compound & space group & system & method & remark & change in relaxed work of separation per Ca atom (bulk-to-surface segregation energy, negative if embrittling) [eV] & relative change in relaxed cleavage energy compared with the pristine crystal [%] \\
\hline
Cu & Fm-3m & decohesion at a (100) layer of calcium atoms substituting for copper, 3.92 Ca atoms/nm² (1 per 4 primitive surface cells), charge-neutral supercell, cleaved between atomic layers 1.79 Å apart & PBEsol on rescaled r2SCAN geometries & the same calculation in r2SCAN missed its lab check & -2.58 & -44.6 \\